Simulation summary

[rev-vdW-DF2] reaction Rh(C2H4)2(Cp)* → Rh(cyclo[CCHCHCHCH])(C2H4)2* + H* on Rh(211) precovered with 7.9 O per nm², slab area 1.78 × 10⁻¹⁴ cm² per cell (remark: the barrier may be too high, as the path starts above the reactants' lowest state): length of the breaking C-H bond in the transition state = 1.64 Å, ν‡ (magnitude of the imaginary frequency, fixed slab) = 658 cm⁻¹, total net Bader charge of the adsorbed species in the TS geometry = 0.12 e, ZPE(TS) − ZPE(reactant state) = -0.18 eV